Calculated properties

fluorinated wurtzite ZnO(10-10), with 11.9 F per nm², Xe atom (in FXe; bonded to F, and to O of the surface) of reacted XeF2 (split into FXe (on O) and F (on Zn)), coverage 0.75 per nm² | r2SCAN ΔSCF on r2SCAN+rVV10 geometries (remark: not checked against measurements; the surface is metastable, as it has a lower form; other products may be lower) | Xe 3d5/2 BE shift, initial-state part (reference: Xe bonded to 2 F in gas-phase XeF₂): 0.59 eV